Y2Co2Ga [P4/mbm], neutral Ga vacancy, 30-atom cell
functional: r2SCAN meta-GGA
DOS within ~0.4 eV of EF: 0.808 states/eV per atom
spin polarization near EF: -32.83 %
cell spin magnetic moment: 11.84 μB
max. atomic spin moment ms: 1.469 μB

Ni4MgCa2Sb3 [No. 115], In-on-Mg substitution (InMg), 1 in 4
functional: BEEF-vdW
DOS within ~0.4 eV of EF: 0.571 states/eV per atom

GaHf2C [No. 166]
functional: TM
DOS within ~0.4 eV of EF: 0.306 states/eV per atom

VScF6 [No. 225], neutral antisite Sc on the vanadium sublattice (Sc_{V}), 32-atom cell
functional: r2SCAN+rVV10
remark: doubtful: the cells may be in different spin or electronic states, so their differences needn't come from the stated change
DOS within ~0.4 eV of EF: 0.306 states/eV per atom

beta-MoB2 [R-3m], Mg substituting for Mo, 1 in 8
functional: HSE06 hybrid DFT
DOS within ~0.4 eV of EF: 0.183 states/eV per atom

PtTi3C2 [No. 194], neutral C self-interstitial (C_{i}), 48-atom cell
functional: HSE06 hybrid DFT
DOS within ~0.4 eV of EF: 0.373 states/eV per atom

Ga2ZnRhSc4 [No. 166], neutral antisite Ga on the Rh sublattice (GaRh), 32-atom cell
functional: HISS
DOS within ~0.4 eV of EF: 0.342 states/eV per atom

Al2Au8Mg [No. 12]
functional: DFT (PBEsol)
DOS within ~0.4 eV of EF: 0.245 states/eV per atom
VRH shear modulus G: 33.31 GPa
E_Hill: 92.78 GPa
Voigt-Reuss-Hill Poisson ratio ν_VRH: 0.393
longitudinal sound speed in the polycrystalline material: 3.537 km s⁻¹
isotropic aggregate VS: 1.486 km s⁻¹

Zn3CuSc3Si2 [No. 189]
functional: DFT (PBEsol)
DOS within ~0.4 eV of EF: 0.322 states/eV per atom

Mo4W3Ta4 [No. 12], neutral W vacancy defect (VW) (next to 3 Mo, 3 Ta and 2 W), 44-atom cell
functional: r2SCAN meta-GGA
DOS within ~0.4 eV of EF: 0.605 states/eV per atom

RhIr3Sr2 [No. 166], Na-on-Sr substitution (NaSr), 1 in 8
functional: DFT (PBEsol)
DOS within ~0.4 eV of EF: 1.020 states/eV per atom

Ni2Ir7Y3 [No. 12]
functional: DFT (PBEsol)
DOS within ~0.4 eV of EF: 0.812 states/eV per atom

ZnPdRhFe [No. 216], neutral antisite Zn on the Pd sublattice (ZnPd), 32-atom cell
functional: DFT (PBEsol)
DOS within ~0.4 eV of EF: 0.747 states/eV per atom
spin polarization near EF: -66.13 %
cell spin magnetic moment: 30.32 μB
max. atomic spin moment ms: 3.185 μB

Zr2InSn [P4/mmm], Cd substituting for In, 1 in 8
functional: r2SCAN meta-GGA
DOS within ~0.4 eV of EF: 0.516 states/eV per atom

Cu3AsS4 [P-43m], Si substituting for Cu, 1 in 12
functional: HISS
remark: doubtful: the result may owe much to the strain of another method's geometry
DOS within ~0.4 eV of EF: 0.180 states/eV per atom

Ga4AuPd3Sr2 [No. 115], Cd-on-Ga substitution (CdGa) (site 1 of 3), 1 in 16
functional: DFT (PBEsol)
DOS within ~0.4 eV of EF: 0.497 states/eV per atom

CuAg12Au3 [No. 123], Ni-on-Au substitution (NiAu) (site 1 of 2), 1 in 6
functional: DFT (PBEsol)
DOS within ~0.4 eV of EF: 0.335 states/eV per atom

MnZr10Sb5 [No. 5], neutral Sb vacancy defect (VSb) (next to 10 Zr), 32-atom cell
functional: DFT-LDA
DOS within ~0.4 eV of EF: 0.985 states/eV per atom
spin polarization near EF: 1.82 %
cell spin magnetic moment: 4.779 μB
max. atomic spin moment ms: 3.042 μB

RuVTi [No. 107], Nb-on-Ti substitution (Nb_{Ti}), 1 in 9
functional: DFT (PBEsol)
DOS within ~0.4 eV of EF: 0.537 states/eV per atom

AuAgBa2Sb2 [No. 187]
functional: AM05
DOS within ~0.4 eV of EF: 0.117 states/eV per atom

Ga3AuSc4 [No. 123]
functional: r2SCAN+SOC
DOS within ~0.4 eV of EF: 0.602 states/eV per atom

Hf3Ti2W [Cmmm]
functional: DFT (PBEsol)
DOS within ~0.4 eV of EF: 1.531 states/eV per atom

AlAg6 [No. 12]
functional: BEEF-vdW
DOS within ~0.4 eV of EF: 0.270 states/eV per atom

Ga2V3N [No. 213], C-on-N substitution (C_{N}), 12.5% C
functional: HSE06 hybrid DFT
DOS within ~0.4 eV of EF: 0.381 states/eV per atom

Au2YMg [No. 194], In-on-Mg substitution (InMg), 1 in 8
functional: r2SCAN meta-GGA
DOS within ~0.4 eV of EF: 0.495 states/eV per atom

PtMoHf2 [No. 123]
functional: DFT (PBEsol)
DOS within ~0.4 eV of EF: 0.641 states/eV per atom

Sc2SbBi [No. 166], neutral Sc vacancy defect (VSc), 28-atom cell
functional: r2SCAN+SOC
DOS within ~0.4 eV of EF: 0.291 states/eV per atom

Pd3Co5 [No. 139], Ni-on-Co substitution (NiCo) (next to 8 Co and 4 Pd), 1 in 20
functional: DFT (PBEsol)
DOS within ~0.4 eV of EF: 1.131 states/eV per atom
spin polarization near EF: -70.71 %
cell spin magnetic moment: 38.98 μB
max. atomic spin moment ms: 1.854 μB

Ti4InSnC2 [P-6m2]
functional: r2SCAN meta-GGA
DOS within ~0.4 eV of EF: 0.406 states/eV per atom

SnAlNi [No. 216], neutral antisite Sn on the Ni sublattice (SnNi), 24-atom cell
functional: r2SCAN meta-GGA
DOS within ~0.4 eV of EF: 0.252 states/eV per atom

Y2La2Ge2O [No. 139], Cl-on-O substitution (ClO), 1 in 5
functional: HSE12
remark: doubtful: the average over energy may be far from the value at the Fermi level itself, and can even change the other way
DOS within ~0.4 eV of EF: 0.592 states/eV per atom

NbTa2Hf3C6 [No. 164], Pb-on-Hf substitution (PbHf) (site 2 of 2), 1 in 9
functional: DFT (PBEsol)
DOS within ~0.4 eV of EF: 0.290 states/eV per atom